Simulation summary

Formula	Symmetry	Functional	Density [g/cm³]
NaFe₂O₃	P2	r2SCAN+U	4.78